Calculated properties

With r²SCAN+rVV10, we obtain for a NdSe(100)/LiZn(100) stack a work of separation of 1.24 J/m², a shortest distance across of 2.52 Å and a contact potential of -0.81 eV. With r²SCAN+rVV10, we obtain for P4/mbm V3B2(110) on R-3m RbNdS2(10-14) (remark: this method failed a lab check: work of separation) a work of separation of 1.61 J/m². With r²SCAN+rVV10, we obtain for a Sr2Si(100)/Zr3GeO8(001) stack a work of separation of 1.01 J/m², a shortest distance across of 2.39 Å and an interface dipole of -1.42 eV. With r²SCAN+rVV10, we obtain for a TaN(10-10) (P-6m2)/Na3AgO2(110) stack (remark: this method failed a lab check: work of separation) a work of separation of 1.37 J/m². Calculations on a rhombohedral Ga2O3(01-12)/BaWO4(101) stack with r²SCAN+rVV10 yield a work of separation of 0.82 J/m², a shortest distance across of 2.00 Å and an interface dipole of 2.49 eV. With r²SCAN+rVV10, we obtain for Pnma Na2S5(011) on P21/c Bi2O3(010) a work of separation of 0.32 J/m², a shortest distance across of 2.21 Å and an interface dipole of 0.19 eV. Calculations on Ru(0001) on NiSi2(110) (fluorite structure) with r²SCAN+rVV10 (remark: this method failed its lab check) yield a work of separation of 4.51 J/m², a work of adhesion (at most twice the metal's surface energy) of 4.51 J/m² and a contact angle of 67 degrees. Calculations on the wurtzite-type AlN(10−10)/Cu(001) interface with r²SCAN+rVV10 (remark: this method failed its lab check) yield a work of separation of 2.22 J/m², a work of adhesion (at most twice the metal's surface energy) of 2.22 J/m² and a contact angle of 84 degrees. With r²SCAN+rVV10, we obtain for a Ti2AlN(0001)/RhTe(10-10) stack a work of separation of 3.95 J/m², a shortest distance across of 2.54 Å and a contact potential of 0.08 eV. With r²SCAN+rVV10, we obtain for the ruthenium diboride-type RuB2(110)/Ir(111) interface a work of separation of 4.33 J/m², a work of adhesion (at most twice the metal's surface energy) of 4.33 J/m² and a spacing of 1.78 Å. With r²SCAN+rVV10, we obtain for a CuAu3(110)/CdP2(100) stack (remark: this method failed a lab check: work of separation) a work of separation of 1.65 J/m². Calculations on an AlInAs2(112) [zincblende (110)]/cubic CdSe(110) stack, lattice match 2 with r²SCAN+rVV10 yield a work of separation of 1.26 J/m², a shortest distance across of 2.45 Å and an interface dipole of -0.07 eV.